Calculated properties

With PBE+D3(BJ), we obtain for a free-standing 2D crystal of bismuth telluride (Bi2Te3) an electron affinity (EA) of 4.30 eV.
Calculations on Ta2NbCrP4 (tantalum niobium chromium phosphide) (#31) (2:2 superlattice) with PET-OMat-S (machine-learned potential) yield a bulk modulus B of 181 GPa.
Calculations on TiVGe2 (titanium vanadium germanide) (#71) with DFT (PBEsol) yield an average DOS within approximately ±0.4 eV of the Fermi level of 0.646 states/eV per atom.
With DFT-LDA, we obtain for a sheet of VS2 (two layers, turned 180°, S over a hollow) an average DOS within approximately ±0.2 eV of the Fermi level of 0.901 states/eV per atom and a largest local magnetic moment (spin contribution) of 0.001 μ_B.
With DFT (PBEsol), we obtain for intermetallic Fe4CoNiPt2 (#47) (2:2 superlattice) a ρ of 12.48 g/cm3, an average nearest-neighbor distance ⟨d_NN⟩ of 2.487 Å, a lattice constant a of 2.617 Å, a lattice parameter b of 3.584 Å, a lattice parameter c of 20.74 Å and a mean interatomic distance between cobalt and its 12 nearest neighbouring atoms of 2.554 Å.
With RPBE, we obtain for Fe2MnCoB4 (Pm) (1 + 1 superlattice) (remark: doubtful: it includes the strain energy of another functional's geometry) a ΔH_f of -0.34 eV/atom.
With LDA (VWN), we obtain for MoWN2 (molybdenum tungsten nitride) (#156) (4:4 superlattice) an average DOS within approximately ±0.4 eV of the Fermi level of 0.381 states/eV per atom.
With revPBE+D3(BJ), we obtain for a free-standing 2D crystal of antimony triselenide (Sb2Se3) (2L, θ = 180°, Se atop Se) an ionization potential (IP) of 5.12 eV.